Simulation summary

According to DFT-LDA, ZrPd4Te5Se5 (P3m1) has a density of electronic states g(E) within roughly 0.4 eV on either side of the Fermi level of 0.440 states/eV per atom. According to DFT-LDA, Cu2FeSnS4 (Fmm2) (+1.5% uniaxial strain along [100]) has a magnetic moment per atom of 0.0 μ_B/atom. At the MACE-MPA-0 (machine-learned potential) level, Na2La2O3Se (Imm2) shows a lowest optical phonon frequency at Γ (imaginary shown as negative) of 56.80 cm⁻¹. At the MACE-MPA-0 (machine-learned potential) level, Pb2HfSnO6 (P4/mmm) (remark: without LO-TO splitting) shows a top zone-centre optical mode of 753 cm⁻¹. At the MACE-MPA-0 (machine-learned potential) level, FeCrSiGe (P21) (+1% biaxial strain in the (100) plane) shows an energy relative to the unstrained structure of 1.982 meV atom⁻¹ and a mean in-plane stress σ∥ (positive = tensile) of 2.512 GPa. At the PET-OMat-S (machine-learned potential) level, AlMoCo4 (F-43m) (remark: without LO-TO splitting) shows a top zone-centre optical mode of 414 cm⁻¹. According to GGA-PBEsol, LiYAgP2 (Pmmm) has a density of electronic states g(E) within roughly 0.2 eV on either side of the Fermi level of 0.390 states/eV per atom. According to GGA-PBE, Sn2Ge2Se3Te (Pm) (+1.5% biaxial strain in the (001) plane, other dimensions held) has a calculated E_gap of 0.6 eV. At the GGA-PBE level, C1b AuMnSb (remark: not the ground state; without LO-TO splitting) shows a top zone-centre optical mode of 136 cm⁻¹. At the PBE+D3(BJ) level, WMoS2Se2 (P-6m2) (+1.2% biaxial strain in the (0001) plane) shows a lowest optical phonon frequency at Γ (imaginary shown as negative) of 31.39 cm⁻¹. At the MACE-MPA-0 (machine-learned potential) level, alpha-Ti (P63/mmc) (-1% biaxial strain in the (0001) plane) shows a lowest optical phonon frequency at Γ (imaginary shown as negative) of 113.3 cm⁻¹. At the PET-OMat-S (machine-learned potential) level, VCo2NiSi2 (P21/m) shows a cell volume per atom of 12 Å³ per atom. According to PET-OMat-S (machine-learned potential), ellisite (Tl3AsS3) has a formation energy of -0.3 eV atom⁻¹. At the PBE+D3(BJ) level, BiSb5Te9 (Cm) (-2.4% biaxial strain in the (001) plane) shows a calculated E_gap of 0.0 eV. At the GGA-PBE level, Pb2SSe (P4/mmm) shows a cell volume per atom of 29 Å³ per atom. According to WC, LaY2ScO6 (P3m1) has a cell volume per atom of 13 Å³ per atom. According to DFT-LDA, HfZr2WI12 (R-3m) has a cell volume per atom of 43 Å³ per atom. At the r²SCAN level, HgLi5 (P-6m2) shows a density of electronic states g(E) within roughly 0.2 eV on either side of the Fermi level of 0.425 states/eV per atom. At the PET-OMAD-S (machine-learned potential) level, Pb6C5Ge (Pmm2) shows a lowest optical phonon frequency at Γ (imaginary shown as negative) of 40.69 cm⁻¹. According to GGA-PBEsol, MoSi2C3 (P3m1) (+0.5% biaxial strain in the (0001) plane) has an out-of-plane strain ε⊥ for the (0001) orientation of -0.229 %. At the MACE-MPA-0 (machine-learned potential) level, CoMnP (P-62m) (+1.5% uniaxial strain along [1-100], other dimensions held) shows an energy relative to the unstrained structure of 2.136 meV atom⁻¹ and a longitudinal stress in uniaxial tension (+) or compression (−) of 4.036 GPa. According to DFT-LDA, NiSi2 (Fm-3m) (-0.8% biaxial strain in the (110) plane) (remark: doubtful) has an out-of-plane strain ε⊥ for the (110) orientation of 0.824 %. According to GGA-PBE, CuSn4 (Ccce) has a density of electronic states g(E) within roughly 0.2 eV on either side of the Fermi level of 0.466 states/eV per atom. At the PET-OMAD-S (machine-learned potential) level, Sr2AlSbO6 (Fm-3m) (at 5 GPa) shows a cell volume per atom of 11 Å³ per atom.